Calculated properties

Crystal, System, Theory, Remark, Result
clean (0001) surface of ruthenium, "surface Ru atom (bonded to 9 Ru, and to S of the adsorbate; level with the adsorbate-free surface's top heavy atom) beside intact adsorbed thiophene, surface coverage 0.99 nm⁻²", r²SCAN ΔSCF on r²SCAN+rVV10 geometries, "its lab check passed, but had no case like this; at best metastable, as a reacted form is lower", "core-level Ru 3d5/2 binding energy (from the Fermi level, calibrated to one measured line) 279.70 eV; core-level Ru 3d5/2 binding-energy shift (relative to the substrate's own line) -0.30 eV; initial-state part of the Ru 3d5/2 shift (relative to the substrate's own line) -0.31 eV; final-state (screening) part of the Ru 3d5/2 shift (relative to the substrate's own line) 0.01 eV"
clean (110)-oriented RuAl surface, "surface Ru atom (bonded to 6 Al and 4 Ru, and to C of the adsorbate; 0.1 Å above the adsorbate-free surface's top heavy atom; one of 2 alike) beside intact adsorbed CoCp(CO)2, surface coverage 1.00 nm⁻²", PBEsol ΔSCF on r²SCAN+rVV10 geometries, "its lab check passed, but had no case like this; its calibration, in a metal, may not carry over", "core-level Ru 3d5/2 binding energy (from the Fermi level, calibrated to one measured line) 279.10 eV"